According to HSE06-D3(BJ)//r²SCAN+rVV10, the reaction O-H* + HfCp2Me2 → O-Hf(C5H5)2Me* + CH4 (HfCp2Me2 = bis(cyclopentadienyl)dimethylhafnium) on a-WO₃ surface (4.1 OH nm⁻²) representing the native oxide of tungsten (simulation cell cross-section 1.46 nm²) (remark: not checked against measurements; one patch of a glass that a learned potential made) has a ΔE, separated reactants → adsorbed products of -3.34 eV, a reaction energy to the fully separated products, referenced to the separated reactants of -3.06 eV and a ΔE_des (gaseous product) of 0.28 eV. According to harmonic transition-state theory on rev-vdW-DF2, Al(CH₃)I₂(a) → AlI₂(a) + CH₃(a) at the Al-terminated Al₃Ta(110) surface (remark: this method missed its lab check on barriers; the saddle has no imaginary mode on a rigid slab) has a log10 of the forward rate constant in s⁻¹ at 200 °C of 5.6, a log10 of the forward rate constant in s⁻¹ at 300 °C of 6.8, a log10 of the forward rate constant in s⁻¹ at 400 °C of 7.6, a log10(k_rev/s⁻¹) at 300 °C, per site at unit coverages of 10.1 and a log10 of the reaction probability per gas-surface collision at 300 °C of 0.0. According to rev-vdW-DF2, Ir(CH₃)F₅* on Al/Ir-terminated IrAl(110) has a shortest F–Al bond length between adsorbate and surface of 1.74 Å, a shortest F–Ir bond length between adsorbate and surface of 2.27 Å, a length of the Ir–C bond in the adsorbed state of 2.03 Å and a maximum Ir-F bond length within the adsorbate of 2.34 Å. At the HISS + one-dimensional multiphonon theory with HSE06 coupling level, a H interstitial in sinoite (disilicon dinitride oxide) (total magnetic moment 0 μB for q = +1 and 1 μB for q = 0) (remark: a lower electronic state was found; one charge is never the lowest (negative U); the carrier changes its orbital on the way; one vibration describes it poorly; from an extrapolated curve; other routes probably dominate; such values missed their lab check badly, and real capture can be far faster) shows a direct nonradiative multiphonon electron capture cross section at T = 300 K, initial charge state +1 of 4.1e-15 cm². According to r²SCAN + dilute-defect thermodynamics, the Al self-interstitial in tetragonal CuAl₂ (copper dialuminide) in I4/mcm (lowest-energy non-dumbbell interstitial found, in an open site) (remark: not checked against measurements) has an Arrhenius formation energy at 300 °C at exact stoichiometry of 2.21 eV, an apparent defect formation energy at 300 °C, 0.2 at.% excess Al of 1.99 eV and an apparent defect formation energy at 300 °C, 0.2 at.% excess Cu of 2.44 eV. According to scalar-relativistic r²SCAN, a single gas-phase pair of neutral La and Lu atoms (classical trajectories on the repulsive branch of the lowest potential curve found, La impinging on stationary Lu, laboratory impact energy) (remark: not checked against measurements) has an elastic stopping cross section at 179 eV of 493 eV Å², an elastic stopping cross section at 538 eV of 963 eV Å², an elastic stopping cross section at 1794 eV of 1850 eV Å² and an elastic stopping cross section at 5382 eV of 3150 eV Å². According to RPBE//r²SCAN+rVV10, the reaction SiH2Cl2(g) → SiH2Cl* + Cl* (dissociative adsorption) at the two atoms of one dimer (bare Ge and bare Ge) on Si(001)-(2×1):H surface, apart from the reacting sites (periodic surface cell, 2.36 nm²) (remark: not checked against measurements) has a precursor-state adsorption energy before reaction (negative = bound) of 0.08 eV and a reaction energy relative to the separated reactants of -0.86 eV. At the r²SCAN+rVV10 level, cobalt-doped HfO₂, antipolar orthorhombic phase (Pbca), 6.25% of cation sites doped, 3.12% of oxygen sites vacant as compensation (fully relaxed, single Hf₃₀Co₂O₆₂ SQS) shows an ECN of Co of 5.7, a d_mean(Co), bond length of 2.132 Å, an ECN of Hf of 6.7, a d_mean(Hf), bond length of 2.125 Å, an ECN of O of 3.4 and a d_mean(O), bond length of 2.125 Å.